Computed values

## NbTaC2 (010) in C2/m, #12, film thickness 7.9 Å
SevenNet-l3i5 (machine-learned potential) results
surface energy: 2.5 J/m²

## PtSe2, Bi substituting for Pt in a sheet, 8.33% Bi
DFT (PBE) results
work function: 5.0 eV